Computed values

Task: estimate the MS2 result for U2S3OCl4 in R3m (remark: doubtful).
Answer: mh* (harmonic average over directions) 4.255 m₀

Task: estimate the SevenNet-l3i5 (machine-learned potential) result for a neutral vacancy on the Al sublattice (next to 10 Al and 1 Co) in MnCoAl12 in Amm2 (28-atom supercell, referenced to the pure elements).
Answer: E_form 0.40 eV

Task: estimate the r2SCAN+SOC result for the (100) face of MoIrAl in Imma (13.7 Å thick film).
Answer: average DOS within approximately ±0.2 eV of the Fermi level 0.627 states/eV per atom

Task: estimate the r²SCAN result for Li2CdSiTe4 in I-42m.
Answer: formation enthalpy -0.63 eV per atom

Q: What does r2SCAN+rVV10 give for SnCSi8 in Cm (remark: doubtful: it includes the strain energy of another functional's geometry)?
A: The formation enthalpy is 0.19 eV per atom.

Task: estimate the LDA result for Bi substituting for Sb (site 2 of 2) in AuSb4Te7 in P-3m1 (substituted fraction x = 1/12).
Answer: average DOS within approximately ±0.4 eV of the Fermi level 0.358 states/eV per atom

Q: What does PBEsol give for the (100) face of BaCu2GaS4 in I-42m (6.3 Å thick film)?
A: The average DOS within approximately ±0.2 eV of the Fermi level is 0.771 states/eV per atom.

Q: What does PET-OMat-S (machine-learned potential) give for a neutral Hg-on-Tl antisite in HgTl2F2 in I4/mmm (25-atom cell, from the pure elements)?
A: The E_form is 1.65 eV.